Simulation summary

compound & symmetry & functional & remark & magnetic moment per atom [μ_B/atom] \\
\hline
K4Sr28Sn11Bi28 & P222 & r2SCAN+rVV10 & - & 0.00 \\
monoclinic Cl$_2$HP$_5$Pt$_5$S$_5$ & No. 9 & DFT-r2SCAN & - & 0.00 \\
rhombohedral BHS & No. 160 & vdW-DF3-opt2 & - & 0.00 \\
Fr2GeO3 & Cmce & DFT-PBEsol & - & 0.00 \\
Co₄MnY & F4̄3m, cubic & DFT-r2SCAN & - & 1.68 \\
monoclinic InPS$_2$Se$_2$ & No. 5 & r2SCAN+rVV10 & - & 0.00 \\
CuGaGe2P4 & P-42m & r2SCAN+rVV10 & - & 0.00 \\
trigonal As$_5$In$_7$S$_3$ & No. 156 & r2SCAN+rVV10 & - & 0.00 \\
cubic BIr$_3$Sc & No. 221 & r2SCAN+rVV10 & - & 0.00 \\
monoclinic N$_5$PSi$_2$Zn & No. 4 & DFT-r2SCAN & - & 0.00 \\
hexagonal B$_5$CSc$_3$ & No. 189 & DFT-r2SCAN & - & 0.00 \\
cubic Ga$_3$In$_2$La$_3$O$_{12}$ & No. 230 & DFT-HSE06 & - & 0.00 \\
monoclinic terbium metaborate & No. 5 & DFT-r2SCAN & 4f moments left out & 0.00 \\
tetragonal MgPb$_4$S$_5$ & No. 87 & DFT-r2SCAN & - & 0.00 \\
trigonal O$_6$Re$_2$Si & No. 162 & DFT-r2SCAN & - & 0.00 \\
ScTi6C3 & R-3m & DFT-r2SCAN & - & 0.00 \\